Computed values

An O atom (bonded to 2 In and 1 Ga; 3.96 Å from the defect) at interstitial H (charge -1; as H on metal; nearest metals Ga at 1.6 Å, Ga at 2.2 Å, In at 2.2 Å, Ga at 2.8 Å and Zn at 3.0 Å) in non-crystalline InGaZnO₄ formed by cooling at 270 kelvin per picosecond was studied in HSE06 on r²SCAN geometries (remark: such values missed their lab check; a learned potential made the glass; usually not the lowest form at this charge), where its ¹⁷O NMR quadrupolar coupling parameter C_Q equals 5.14 MHz.